DFT results

crystal & symmetry & functional & ΔE_mix vs. I41/amd ZrSiO₄ and I41/amd HfSiO₄ [meV atom⁻¹] \\
\hline
HfZrSi2O8 & I-4m2 & DFT (PBE) & 0.151 \\